Simulation summary

Q: What does r²SCAN give for PdPt12In3 (P4/mmm)?
A: The G-modulus is 61.1 GPa, the E is 168 GPa, the Poisson's ratio σ is 0.38, the density ρ is 18.2 g/cm3, the modulus of hydrostatic compression is 226 GPa and the universal anisotropic index is 0.32.

Task: estimate the r2SCAN+rVV10 result for Zr2SeS3 (C2/m).
Answer: electron effective mass at 11° from the c axis 0.37 m0, m_e* along b 0.56 m0 and m_e* at 11° from the (100) plane normal 0.84 m0

Q: What does r²SCAN give for Bi₂Si₂O₇ (C2/m, No. 12)?
A: The energy separation between the two highest valence bands is 0.99 eV.

Q: What does r²SCAN give for RuV₂Ti (F4̄3m, No. 216)?
A: The mean-field estimate of the ordering temperature is 561 K.

Q: What does r²SCAN give for Ga₂CuMgSr (Imm2, No. 44)?
A: The cell volume per atom is 20.9 Å³/atom.

Task: estimate the r²SCAN result for Ni₂Mg₃Si (Fd3̄m, No. 227).
Answer: bare plasma frequency ω_pl 4.32 eV, v_F,rms 4.98 ×10⁵ m/s and product of resistivity and mean free path 13.8 ×10⁻¹⁶ Ω m²

Task: estimate the r²SCAN result for AcO₃H₃ (P6₃/m, No. 176).
Answer: electron DOS mass m_de 0.50 m0, conduction band effective density of states N_c at room temperature 9e+18 cm^-3, ΔE to next CB 2.29 eV, hole effective mass 1.3 m0, effective hole mass for density of states calculations 1.5 m0 and valence band effective density of states N_v at room temperature 4.5e+19 cm^-3

Task: estimate the r²SCAN result for Ni₄BaSb₁₂ (Im3̄, No. 204).
Answer: small-sphere absorption in water over the 400–700 nm range 11 μm²/μm³ and small-sphere absorption in water over the 700–1350 nm range 4.5 μm²/μm³